Compound	Space group	Case	Theory	Mean atomic volume [Å³/atom]
SnAgPd<sub>2</sub>	Fm-3m	-	DFT (r2SCAN)	16.8
Ba<sub>2</sub>KCsSb<sub>2</sub>	P-3m1	superlattice period 1 + 1	vdW-DF-C09	38.7
WRh2	Cmcm	-	DFT-PBEsol	14.1
CdTlAu<sub>2</sub>Sc<sub>4</sub>	P4/mmm	superlattice period 2 + 2	r²SCAN+SOC	20.8
GaNi<sub>4</sub>Sr<sub>2</sub>Ge	Pmm2	superlattice period 1 + 1	PET-OMat-S (machine-learned potential)	19.5
AuCuAgI<sub>4</sub>	I-4	-	GFN1-xTB (tight binding)	33.4
Cu<sub>4</sub>YLaLi<sub>2</sub>P<sub>4</sub>	P-3m1	superlattice period 2 + 2	DFT-PBEsol	15.0
CdHgP4	F222	-	PET-OMAD-S (machine-learned potential)	21.8
ZnCdS<sub>2</sub>	R3m	-	DFT-PBEsol	21.9
GaAlFe<sub>6</sub>	Pmmm	superlattice period 3 + 3	DFT-PBEsol	11.4
Cd<sub>2</sub>Ni<sub>2</sub>Pt<sub>2</sub>TiZr	P-4m2	superlattice period 2 + 2	DFT-PBEsol	15.5
VZn<sub>2</sub>Se<sub>2</sub>S<sub>2</sub>	C2	superlattice period 1 + 1	DFT-PBEsol	21.7